InGa₆As₇ (Imm2), Ge-on-Ga substitution (site 2 of 3), 1 in 12 by DFT (LDA) (remark: doubtful: it includes the strain energy of another functional's geometry) -> substitutional energy 1.18 eV